Cl* + H₂* → H* + HCl* on Ru(0001); RPBE//rev-vdW-DF2 (remark: probably too high; only an estimate, as no saddle converged; the top lies below the separated reactants or products); ΔE‡ from the separately adsorbed reactants 1.10 eV
surface reaction CH₃C(O)CHC(CH₂)O* + O* ⟶ CH₂C(O)CHC(CH₂)O* + OH* on the Mo(111) slab; rev-vdW-DF2 (remark: this method missed its lab check); ΔE‡ from the separately adsorbed reactants 0.70 eV